## AuPb3 (#121), Si_Pb defect (2-fold site), 4.17% Si
r2SCAN results
lattice parameter a: 12.06 Å
c lattice constant: 5.999 Å
doped-site bond distance d_avg, averaged over the 2 nearest neighbours: 2.472 Å
volume change per atom: -0.873 %

## La5AlSe8 (I-4), neutral La vacancy (site 1 of 2), 28-atom cell, from the pure elements
PBEsol results
remark: doubtful
ΔE_f: 4.00 eV

## In3AlAs4 (#160), neutral As_i defect, 48-atom cell
r2SCAN+D3(BJ)-ATM results
remark: doubtful
net magnetic moment of the simulation cell (spin only): 0.333 μB
maximum atom-resolved spin moment: 0.061 μB

## Bi2O2Te (#139), S_Te defect, 1 in 5
HSE06 results
remark: doubtful: it includes the strain energy of another functional's geometry
substitution energy: -0.16 eV